Crystal  Space group  Case  experiment  Functional  Remark  Debye temperature from elastic wave velocities [K]
NbSeF2  P4/mmm, tetragonal  -  -  PBEsol  -  385.1
marcasite-type RuAs2  -  -  -  PBE  -  462.6
ScAlP2  P3m1  -  -  LDA  -  303.8
breithauptite (NiSb)  -  input structure in space group P63/mmc  -  PBEsol  -  328.0
TaLuO4  P21, monoclinic  -  -  PBE  -  430.0
ordered LiGa0.5Al0.5O2  C2/m, monoclinic  -  -  PBEsol  -  752.8
CdCl2  Pnnm, orthorhombic  cell parameters taken from CaCl2  -  PBEsol  -  166.6
hcp Al  -  -  Al (Fm-3m): Debye temperature = 385 K (calorimetric)  LDA  -  372.9
rock-salt ScS  Fm-3m  -  -  PBE  -  487.0
ordered In0.5Ga0.5Sb  Cm, monoclinic  -  -  MACE-MPA-0 (machine-learned potential)  -  208.4
PbSi5N8  Pm, monoclinic  -  -  GFN1-xTB (tight binding)  -  542.4
In3PSb2  Imm2, orthorhombic  -  -  PBEsol  -  218.9
ordered Sn0.125Si0.875  I-42m, tetragonal  -  -  LDA  -  503.4
ZnO  F-43m, cubic  -  ZnO (P63mc): Debye temperature = 419 K (298 K, from elastic constants, sound velocities)  SevenNet-l3i5+D3(BJ) (machine-learned potential)  -  377.6
ordered In0.5Ga0.5AlO3  R3, rhombohedral  -  -  PBEsol  -  652.1
wurtzite InAs  P63mc, hexagonal  -  InAs (cubic, F-43m): Debye temperature = 251 K  SCAN  doubtful  215.2
TiGeO4  Cmmm, orthorhombic  -  -  PBEsol  -  752.4
CdCu2O4  I41/a, tetragonal  -  -  SevenNet-0 (machine-learned potential)  -  363.9
ordered In0.5Al0.5N  P3m1, trigonal  -  -  PBEsol  -  517.4
InGaNAs  I212121  -  -  PBE  -  321.3
Ga4In2PAs5  Pm, monoclinic  -  -  PET-MAD-S 1.6 (machine-learned potential)  -  298.9
ordered Sn0.5GeSi1.5N4  Pm, monoclinic  -  -  PET-OMat-S (machine-learned potential)  -  603.9
ordered Sc0.75Ga0.25N  Pmmm, orthorhombic  -  -  r2SCAN+rVV10  -  813.8
NbWC2  P4/mmm, tetragonal  cell parameters taken from TaNbC2  -  r2SCAN  -  589.4